Simulation summary

Formula	Space group	Functional	MLIP formation energy [eV per atom]	Machine-learned force field energy relative to decomposition products of other compositions [meV/atom]	Pressure predicted by a machine-learning interatomic potential for the DFT-relaxed cell [GPa]
LaHg2	P6/mmm, #191	the learned potential PET-OMATPES (at r2SCAN's structures)	-0.589	-42	0.2
ScFe	Pm-3m, #221	the learned potential PET-OMATPES (at r2SCAN's structures)	0.110	237	-0.2